Calculations on tetragonal PdNa2Cl4 in #130 with r2SCAN yield a B/G of 2.21, a compressional wave velocity of 3.30 km s⁻¹, a S-wave velocity V_S of 1.75 km s⁻¹, an average elastic wave velocity v_m of 1.96 km s⁻¹, a Debye temperature of 201 K and a κ_L,min of 0.45 W/(m·K).